| crystal | symmetry | system | theory | remark | result | expt. |
|---|---|---|---|---|---|---|
| Ca2 Cl3 P1 Sn1 | P4/mmm | - | PET-OMat-S (machine-learned potential) | without LO-TO splitting | top optical phonon 234 cm-1 | - |
| Cd2Zn2S3Se | R3m | +3% uniaxial strain along [0001] | SevenNet-0+D3(BJ) (machine-learned potential) | - | volume 23.2 Å³/atom | - |
| ordered LaCl1.5Br1.5 | Pm | - | rSCAN | - | calculated band gap 3.94 eV | - |
| CsCl-type cobalt monosilicide | Pm-3m | - | LDA | - | density of states within about 0.2 eV of the Fermi level 0.995 states/eV per atom; spin polarisation near the Fermi level -34.61 %; largest spin moment on one atom 0.268 μB | - |
| C2 Ge1 Hf2 Sn1 | P3m1 | - | PET-MAD-S 1.6 (machine-learned potential) | without LO-TO splitting | top optical phonon 678 cm-1 | - |
| Fe1 In1 O3 | P63/mmc | - | LDA | - | density of states within about 0.2 eV of the Fermi level 0.654 states/eV per atom; spin polarisation near the Fermi level -83.84 %; largest spin moment on one atom 2.199 μB | - |
| ordered Ba0.75Sr0.25O | Pm-3m | +3% uniaxial deformation along [001] | PBE | - | density 5.590 g/cm³; mean distance to the nearest neighbour 2.722 Å; shortest distance from O to its first shell of neighbours 2.722 Å; longest distance from O to its first shell of neighbours 2.825 Å; mean transverse strain -0.752 % | - |
| Al2 La1 O6 Ti1 | P3m1 | - | r²SCAN+rVV10 | doubtful: it includes the strain energy of another functional's geometry | energy of formation -2.92 eV/atom | - |
| Cs2LiSbCl6 | Fm-3m | at 4 GPa | PBEsol | - | calculated band gap 2.75 eV | - |
| LaLuAl2O6 | I-42m | - | r2SCAN | - | energy of formation -3.56 eV/atom | - |
| lanthanum yttriate | P3m1 | - | PET-OMat-S (machine-learned potential) | - | volume 15.2 Å³/atom | - |
| Ge1 Mg4 N8 Si2 Sn1 | P1 | -1% uniaxial deformation along [001] | PBEsol | - | calculated band gap 2.70 eV | - |
| Bi1 Cs2 Cu1 F6 | Fm-3m | - | HSE06 | - | calculated band gap 2.70 eV | - |
| wurtzite AlN | P63mc | at 9 GPa | HSEsol | - | calculated smallest direct gap 5.728 eV | AlN (2H, P63mc) at ambient pressure: band gap = 6.2 eV (300 K) |
| zirconium(IV) selenide | - | two-dimensional (2D) nanosheet | GLLB-SC | - | calculated smallest direct gap 1.926 eV | - |
| Nb1 Se4 Tl3 | I-43m | - | PET-MAD-S 1.6 (machine-learned potential) | - | volume 31.6 Å³/atom | - |